hybrid DFT (HSE06) run on triclinic ordered PtSn₀.₇₅Ge₀.₂₅Se in P1, no. 1 finished: mixing enthalpy with respect to Pca21 PtSnSe and Pca21 PtGeSe = 16.35 meV atom⁻¹
hybrid DFT (HSE06) run on monoclinic ordered PtSn₀.₅Ge₀.₅Se in P2₁, no. 4 finished: mixing enthalpy with respect to Pca21 PtSnSe and Pca21 PtGeSe = 22.11 meV atom⁻¹
hybrid DFT (HSE06) run on triclinic ordered PtSn₀.₂₅Ge₀.₇₅Se in P1, no. 1 finished: mixing enthalpy with respect to Pca21 PtSnSe and Pca21 PtGeSe = 17.76 meV atom⁻¹